According to HSE06, a (11-20) slab of AlInPSb in P3m1, #156 (10.6 Å thick film) has a mean nearest-neighbour (NN) spacing of 2.515 angstrom, a film thickness (nucleus to nucleus) of 9.768 angstrom and a smallest interatomic separation of 2.292 angstrom.
According to r²SCAN, a (1 1 0) slab of Sc2AsSb in P4/mmm, #123 (11.2 Å thick film) has a mean nearest-neighbour (NN) spacing of 2.769 angstrom, a film thickness (nucleus to nucleus) of 9.174 angstrom and a smallest interatomic separation of 2.641 angstrom.
According to r²SCAN, a (11-20) slab of MgSc2Se (magnesium scandium selenide) in R-3m, #166 (9.0 Å thick film) has a mean nearest-neighbour (NN) spacing of 2.731 angstrom, a film thickness (nucleus to nucleus) of 7.857 angstrom and a smallest interatomic separation of 2.593 angstrom.
At the PBEsol level, a (100) film of SrCuZnGe2 (about 9 Å thick (on the ordered crystal's own axes), with In for the outermost Zn) shows a mean nearest-neighbour (NN) spacing of 2.625 angstrom, an out-of-plane distance between the outermost atoms of 7.299 angstrom and a substituent–host nearest-neighbor distance in the film of 2.725 angstrom.
According to r²SCAN, a (1 1 0) slab of Zr-Mo compound Zr5Mo in P4/mmm, #123 (4.7 Å thick film) has a mean nearest-neighbour (NN) spacing of 2.800 angstrom, a film thickness (nucleus to nucleus) of 2.273 angstrom and a smallest interatomic separation of 2.669 angstrom.
At the r²SCAN level, a (11-20) slab of Ag-In-Sn compound AgInSn in R3m, #160 (6.7 Å thick film) shows a mean nearest-neighbour (NN) spacing of 2.796 angstrom, a film thickness (nucleus to nucleus) of 5.779 angstrom and a smallest interatomic separation of 2.725 angstrom.
At the PBEsol level, a (1 0 0) slab of Al2BAs3 in I-4m2, #119 (7.5 Å thick film) shows a mean nearest-neighbour (NN) spacing of 2.264 angstrom, a film thickness (nucleus to nucleus) of 6.134 angstrom and a smallest interatomic separation of 2.037 angstrom.
At the r²SCAN level, a (1 0 0) slab of TiVAs (titanium vanadium arsenide) in P4/nmm, #129 (8.9 Å thick film) shows a mean nearest-neighbour (NN) spacing of 2.529 angstrom, a film thickness (nucleus to nucleus) of 7.372 angstrom and a smallest interatomic separation of 2.457 angstrom.
According to r²SCAN, the (010) surface of MgCd3HgTe5 in Cm (6.9 Å film) has a mean nearest-neighbour (NN) spacing of 2.780 angstrom, a film thickness (nucleus to nucleus) of 5.108 angstrom and a smallest interatomic separation of 2.735 angstrom.
At the r²SCAN level, the (10-10) surface of Mg3La3Au2In in P-62m (19.6 Å film) shows a mean nearest-neighbour (NN) spacing of 2.985 angstrom, a film thickness (nucleus to nucleus) of 18.73 angstrom and a smallest interatomic separation of 2.767 angstrom.
According to HSE06, a (1 0 0) slab of RbCl2 (rubidium chloride) in I4/mmm, #139 (6.7 Å thick film) has a mean nearest-neighbour (NN) spacing of 2.635 angstrom, a film thickness (nucleus to nucleus) of 4.300 angstrom and a smallest interatomic separation of 2.049 angstrom.
At the r²SCAN level, a (0 1 0) slab of Ca-Pt-Ag compound Ca6Pt5Ag in Cmmm, #65 (7.3 Å thick film) shows a mean nearest-neighbour (NN) spacing of 2.946 angstrom, a film thickness (nucleus to nucleus) of 5.167 angstrom and a smallest interatomic separation of 2.871 angstrom.
According to HSE06, a (1 0 0) slab of MgHg2Se3 (magnesium mercury selenide) in Imm2, #44 (10.8 Å thick film) has a mean nearest-neighbour (NN) spacing of 2.578 angstrom, a film thickness (nucleus to nucleus) of 9.083 angstrom and a smallest interatomic separation of 2.513 angstrom.
According to PBEsol, a (1 0 1) slab of V-Mn-Ga compound VMn5Ga4 in P4/mmm, #123 (11.1 Å thick film) (remark: doubtful) has a mean nearest-neighbour (NN) spacing of 2.485 angstrom, a film thickness (nucleus to nucleus) of 11.43 angstrom and a smallest interatomic separation of 2.336 angstrom.
At the HSE06 level, a (1 1 0) slab of magnesium cyanamide in I-42d, #122 (15.8 Å thick film) (remark: doubtful: the cells may differ in a second way, such as a distortion that only some of them made, so their differences needn't come from the stated change) shows a mean nearest-neighbour (NN) spacing of 1.414 angstrom and a film thickness (nucleus to nucleus) of 13.26 angstrom.
According to r²SCAN, a (1 1 0) slab of Ge2SnTe4 in C2/m, #12 (7.7 Å thick film) has a mean nearest-neighbour (NN) spacing of 2.705 angstrom, a film thickness (nucleus to nucleus) of 7.102 angstrom and a smallest interatomic separation of 2.616 angstrom.
According to r²SCAN, a (1 0 0) slab of Co-Sn compound CoSn4 in P4/nbm, #125 (12.4 Å thick film) has a mean nearest-neighbour (NN) spacing of 2.540 angstrom, a film thickness (nucleus to nucleus) of 11.73 angstrom and a smallest interatomic separation of 2.463 angstrom.
According to HSE06, a (1 0 0) slab of Al3Ga2As3Sb2 in Imm2, #44 (8.3 Å thick film) has a mean nearest-neighbour (NN) spacing of 2.503 angstrom, a film thickness (nucleus to nucleus) of 7.069 angstrom and a smallest interatomic separation of 2.424 angstrom.
At the r²SCAN level, the (0001) surface of PtPd3Bi8 in R-3 (7.8 Å film) shows a mean nearest-neighbour (NN) spacing of 2.820 angstrom, a film thickness (nucleus to nucleus) of 7.491 angstrom and a smallest interatomic separation of 2.769 angstrom.
At the HSE06 level, a (0 1 0) slab of AgCoF4 (silver cobalt fluoride) in Cmmm, #65 (14.5 Å thick film) (remark: not the ground state) shows a mean nearest-neighbour (NN) spacing of 1.986 angstrom, a film thickness (nucleus to nucleus) of 13.89 angstrom and a smallest interatomic separation of 1.813 angstrom.
According to PBEsol, a (1 0 0) slab of YMn2Ge2 (yttrium manganese germanide) in I4/mmm, #139 (7.8 Å thick film) has a mean nearest-neighbour (NN) spacing of 2.489 angstrom, a film thickness (nucleus to nucleus) of 6.121 angstrom and a smallest interatomic separation of 2.345 angstrom.
According to r²SCAN, a (1 1 0) slab of Mo-Ni-Cu compound MoNi2Cu in P4/mmm, #123 (5.5 Å thick film) has a mean nearest-neighbour (NN) spacing of 2.482 angstrom, a film thickness (nucleus to nucleus) of 3.603 angstrom and a smallest interatomic separation of 2.457 angstrom.
At the PBEsol level, a (1 0 0) slab of Ca4Pd2N (calcium palladium nitride) in I4/mmm, #139 (9.3 Å thick film) shows a mean nearest-neighbour (NN) spacing of 2.516 angstrom, a film thickness (nucleus to nucleus) of 7.402 angstrom and a smallest interatomic separation of 2.308 angstrom.
At the r²SCAN level, the (10-10) surface of IrCo2Pt in R-3m (7.6 Å film) shows a mean nearest-neighbour (NN) spacing of 2.514 angstrom, a film thickness (nucleus to nucleus) of 6.971 angstrom and a smallest interatomic separation of 2.415 angstrom.
According to r²SCAN, a (0 0 1) slab of Fe-Ir compound Fe2Ir in C2/m, #12 (11.7 Å thick film) has a mean nearest-neighbour (NN) spacing of 2.511 angstrom, a film thickness (nucleus to nucleus) of 10.16 angstrom and a smallest interatomic separation of 2.478 angstrom.
According to PBEsol, a (1 0 0) slab of CuEuOSe in P4/nmm, #129 (7.8 Å thick film) has a mean nearest-neighbour (NN) spacing of 2.288 angstrom, a film thickness (nucleus to nucleus) of 6.057 angstrom and a smallest interatomic separation of 2.170 angstrom.
According to r²SCAN, the (100) surface of TiRhPtAu in I-4m2 (9.9 Å film) has a mean nearest-neighbour (NN) spacing of 2.695 angstrom, a film thickness (nucleus to nucleus) of 8.319 angstrom and a smallest interatomic separation of 2.622 angstrom.
At the PBEsol level, a thin (0001)-oriented layer of Ru-Co compound Ru4Co (thickness ≈ 11 Å, indexed as {111} in the underlying cubic cell, Ir substituted for the outermost Ru) shows a mean nearest-neighbour (NN) spacing of 2.587 angstrom, an out-of-plane distance between the outermost atoms of 8.397 angstrom and a substituent–host nearest-neighbor distance in the film of 2.633 angstrom.
At the PBEsol level, a thin (111)-oriented layer of Ti6In2N (titanium indium nitride) (~10 Å thick, indexed on the ordered crystal's axes, outermost In replaced by Sc) shows a mean nearest-neighbour (NN) spacing of 2.245 angstrom, an out-of-plane distance between the outermost atoms of 7.983 angstrom and a substituent–host nearest-neighbor distance in the film of 2.964 angstrom.
According to r²SCAN, a (1 1 0) slab of Y5P4S in I4/m, #87 (12.5 Å thick film) has a mean nearest-neighbour (NN) spacing of 2.713 angstrom, a film thickness (nucleus to nucleus) of 11.46 angstrom and a smallest interatomic separation of 2.611 angstrom.
According to HSE06, a (0 0 1) slab of YSeO3F in P2_1/c, #14 (3.5 Å thick film) has a mean nearest-neighbour (NN) spacing of 1.786 angstrom, a film thickness (nucleus to nucleus) of 4.298 angstrom and a smallest interatomic separation of 1.661 angstrom.
According to PBEsol, a (1 0 0) slab of HoCu2Si2 (holmium copper silicide) in I4/mmm, #139 (7.8 Å thick film) has a mean nearest-neighbour (NN) spacing of 2.453 angstrom, a film thickness (nucleus to nucleus) of 6.148 angstrom and a smallest interatomic separation of 2.305 angstrom.